Computed values

crystal & symmetry & theory & result \\
\hline
LiNbOsGe & F-43m & r²SCAN + SOC & SOC-induced valence-band spin splitting 15 meV; α (VB spin splitting) 0.31 eV Å; spin splitting of the conduction band 0.00 meV \\
tetragonal MgAs$_2$O$_4$ & #135 & DFT-HSE06 & calculated electronic band gap 4.16 eV \\